Calculated properties

According to rev-vdW-DF2, Ga_Mo in MoSi₂(110) (tetragonal, Mo/Si termination, site depth 2.3 Å) has a height of Ga above the clean surface's top atoms of -1.69 Å, a displacement of Ga from the lattice site of 0.62 Å, a distance from Ga to the nearest Si of 2.66 Å, a distance from Ga to the nearest Mo of 2.75 Å, a Bader charge of Ga of 0.24 e and a largest displacement of a host atom of 0.60 Å.